TiMo4Ge3 [I4/mmm], on the lattice of TiRu4Ge3 | PBEsol | DOS within ~0.2 eV of E$_{F}$ 0.915 states/eV per atom | polycrystalline shear modulus in the Voigt-Reuss-Hill approximation 74.09 GPa | modulus of elasticity (Hill average) 205.4 GPa | elastic tensor component C$_{11}$ 469.0 GPa | elastic tensor component C$_{12}$ 145.2 GPa | elastic tensor component C$_{13}$ 286.5 GPa
Al$_{4}$PAsSb$_{2}$ [No. 8], -1.5% [001] uniaxial strain | HSE06 | electron band mass 0.34 m_0
CoIr2Si4 [C2/m] | PBEsol | magnetic moment 0.0 μB per atom
InGaSSe [Pmn21], -1% biaxial strain in the (001) plane | HSE06@PBE | theoretical E$_{g}$^dir 2.370 eV